Formula  Space group  Method  Remark  Highest optical phonon frequency at Γ [cm⁻¹]
YBi2Cu2O4Se2  I4/mmm  r²SCAN+rVV10  without LO-TO splitting  547
trigonal lithium thorium phosphide Li2ThP2  #164  r2SCAN  without LO-TO splitting  370
orthorhombic barium neodymium oxide BaNd2O4  #62  r2SCAN  without LO-TO splitting  561
orthorhombic potassium phosphide K2P3  #70  r²SCAN+rVV10  without LO-TO splitting  517